Simulation summary

[HSE06] anatase TiO2, Cu replacing Ti (Cu_Ti), charge -1, spin 1, about D2d symmetry, nucleus: Cu with 6 O at 1.96 to 1.99 Å, part of the defect and with the most spin (remark: transition-metal guests' couplings missed their lab check; much of the isotropic part may be the PAW potential's error; the orbital term is left out, and may be large): isotropic ⁶³Cu hyperfine coupling a = -271 MHz
[r2SCAN on HSE06 geometries] B4 ZnO, Cu-N pair (Cu_Zn–N_O), charge +2, spin 1, about Cs symmetry, nucleus: Cu with 2 O at 1.85 Å and 1 N at 1.87 Å, part of the defect, 1.87 Å from the atom with the most spin (remark: transition-metal guests' couplings missed their lab check; much of the isotropic part may be the PAW potential's error; the orbital term is left out, and may be large): isotropic ⁶³Cu hyperfine coupling a = -210 MHz